DFT results

r2SCAN meta-GGA predicts that Mg5HgGa3Al (space group R3m) has a heat of formation of -0.09 eV per atom.